| Compound | System | Functional | Remark | Result |
|---|---|---|---|---|
| bare molybdenum(110) | MoCl5 adsorbed on a full inhibitor layer of methanesulfonic acid (bound by MeSO3H → CH3SO3* + ½ H2; 5.9 per nm²), less one molecule per cell,, surface cell area 1.54 nm², p = 10 Pa | transition-state theory on rev-vdW-DF2//r2SCAN+rVV10 | not checked against measurements; each molecule is taken to wait as the bound ion; the adsorbed precursor is ionized, so this holds only at about one per cell; the reference layer relaxed to a lower form; with estimated vibrations | log10(θ) at adsorption-desorption equilibrium for the intact molecule, 400 °C, reactions ignored 0.0 |
| bare TiN(100) | tricarbonyl(trimethylenemethane)ruthenium adsorbed on a full inhibitor layer of butylamine (bound by BuNH2 → C4H10N* + ½ H2; 5.6 per nm²), less one molecule per cell,, 1.78 nm² cell, gas at 10 Pa | transition-state theory on rev-vdW-DF2//r2SCAN+rVV10 | not checked against measurements; its electronic state is in doubt; with estimated vibrations | log10(θ) at adsorption-desorption equilibrium for the intact molecule, 250 °C, reactions ignored -8.4 |